Simulation summary

When the reaction O-H* + HfCl4 → O-HfCl3* + HCl at a full inhibitor layer of butyltrihydroxysilane (bound by Si(nBu)(OH)3 + OH* → SiC4H11O3* + H2O; 4.2 per nm²), less one molecule per cell, on amorphous HfO2 with 6.7 OH/nm² (surface cell area 1.19 nm², p = 10 Pa) is calculated with transition-state theory on rev-vdW-DF2//r2SCAN+rVV10 (remark: not checked against measurements; from a constrained structure, not a true saddle; one patch of a glass that a learned potential made; the reference layer relaxed to a lower form; the separated products may be too high; with estimated vibrations), the log10 of the net rate per site in s⁻¹, ignoring competing reactions (150 °C) is -3.2, the log10 of the net rate per site in s⁻¹, ignoring competing reactions (250 °C) is -0.6 and the log10 of the net rate per site in s⁻¹, ignoring competing reactions (350 °C) is -0.4.
When the reaction Hf(OtBu)4 → C16H35HfO4* + H* (by C-H scission, with the H going to the surface's N; Hf(OtBu)4 = tetrakis(tert-butoxo)hafnium) on clean (100)-oriented TiN surface (slab cell with a surface area of 1.78 nm²) is calculated with r2SCAN+rVV10 (remark: the product is barely a minimum), the length of the new H-N bond in the product is 1.06 Å.
When the reaction [C2H3O2]* + MoO2(acac)2 → acac* + [C2H3O2]MoO2(acac)* (MoO2(acac)2 = bis(acetylacetonato)dioxomolybdenum) at a full inhibitor layer of acetic acid (bound by AcOH + OH* → C2H3O2* + H2O; 5.4 per nm²), less one molecule per cell, on amorphous Al2O3 with 7.2 OH/nm² (slab cell with a surface area of 1.11 nm²) is calculated with r2SCAN+rVV10 (remark: not checked against measurements; from a constrained structure, not a true saddle; one patch of a glass that a learned potential made; the reference layer relaxed to a lower form; the slab has a lower form), the transition-state energy (relative to the separated reactants) is 1.23 eV and the activation barrier (from the adsorbed state) is 2.43 eV.
When the reaction Mo(NMe2)3* + H2 → MoH(NMe2)2* + HNMe2 on methylated amorphous SiO2 (a model of SiOCH), with 2.8 Si-CH3 and 1.4 OH per nm², carrying the product of O-H* + Mo(NMe2)4 → O-Mo(NMe2)3* + HNMe2 (slab cell with a surface area of 1.45 nm²) is calculated with HSE06-D3(BJ)//r2SCAN+rVV10 (remark: not checked against measurements; a structure isn't fully relaxed; one patch of a glass that a learned potential made; the reference surface isn't in its lowest form; the reference surface relaxed to a lower form; the slab may have a lower form), the reaction energy (from the separated reactants to the adsorbed products) is -0.16 eV, the reaction energy (from the separated reactants to the separated products) is 0.64 eV and the desorption energy of the gaseous product is 0.80 eV.